First-principles data

Q: What does HSE12s give for Sr3PdAs4 [Immm] (+2.4% biaxial strain in the (001) plane, other dimensions held)?
A: The elastic strain energy is 11.67 meV/atom and the mean in-plane stress σ∥ (positive = tensile) is 2.721 GPa.